Simulation summary

r2SCAN+rVV10 run on CaCdSn in P-62m, No. 189 finished: density = 5.77 g/cm³, energy above competing phases = 14 meV/atom, cohesive energy = 2.94 eV/atom, states at Fermi level = 0.102 per eV per atom
r2SCAN run on Ba₃Mn₂Ni₄As₆ in Fmmm, No. 69 finished: density = 6.37 g/cm³, energy above competing phases = 38 meV/atom, cohesive energy = 4.02 eV/atom, states at Fermi level = 0.45 per eV per atom